ordered InSb0.75P0.25 [P-43m, cubic]
functional: MACE-MPA-0 (machine-learned potential)
bulk modulus: 44 GPa

BiSbSe2Te [R3m, rhombohedral]
functional: PBE+D3(BJ)
stiffness matrix element C13: 26.32 GPa
stiffness matrix element C33: 47.80 GPa
stiffness matrix element C44: 33.15 GPa
polycrystalline Poisson's ratio ν (Hill average): 0.243

TaSi2CGe2 [Cm]
functional: r²SCAN
atomic volume: 17 A^3/atom

ScCuNF [P3m1, trigonal]
functional: r²SCAN
atomic volume: 15 A^3/atom

bismuth oxide bromide (BiOBr) [Pnma, orthorhombic], (001)-plane biaxial strain: +2.25%
functional: r²SCAN
computed direct gap E_g,dir: 3.283 eV
measured: unstrained BiOBr (P4/nmm): smallest direct gap = 3.0 eV (293 K, optical absorption)

ZnS [P3m1], +2.4% uniaxial strain along [1-100], other dimensions held
functional: r²SCAN
energy difference ΔE with respect to the unstrained lattice: 4.427 meV/atom
uniaxial tensile stress (negative in compression): 3.108 GPa

MnCaLi3P3 [R-3, rhombohedral]
functional: PBE
remark: doubtful
CBM effective mass: 1.43 m₀

RuMgP2 [R3m, rhombohedral]
functional: vdW-DF
atomic volume: 22 A^3/atom